r2SCAN+D3(BJ) predicts that HfTi4S3Se7 (P3m1) (biaxial ε_∥ = +2.4%, (0001) plane) has a strain energy of 10.88 meV per atom and an average of the two in-plane principal stresses (tension taken as positive) of 3.328 GPa.

LDA predicts that Cs5AgTe3 (P-62m) has a cell volume per atom of 45.7 Å³/atom.